First-principles data

When Ba2LaFeO6 in Fm-3m is calculated with MACE-MPA-0 (machine-learned potential) (remark: not the ground state), the Voigt–Reuss–Hill shear modulus is 44.51 GPa, the VRH-averaged elastic modulus E is 117.0 GPa, the single-crystal elastic constant C11 is 176.5 GPa, the single-crystal elastic constant C12 is 68.83 GPa, the single-crystal elastic constant C44 is 39.18 GPa and the Hill-averaged Poisson ratio is 0.314.